Calculated properties

self-supporting (101)-cut sheet of tetragonal anatase (I41/amd) TiO2 made up of 6 layers of cations, 2×1 cell, bare, doped with 2 Nd for Ti and 1 O vacancy per 39 Å² cell, dopants in the second cation layer
functional: r2SCAN+rVV10
remark: not checked against measurements; includes a move of the O vacancy to the surface
avg. effective CN of Nd: 6.0
mean distance from Nd to its bonded neighbours: 2.388 angstrom
average Bader charge of Nd: 2.24 e
nearest-neighbor Nd–Nd distance: 3.98 angstrom
closest Nd-to-O-vacancy distance: 5.24 angstrom
mean per-bond change in bond vector at large distances from the dopants: 0.04 angstrom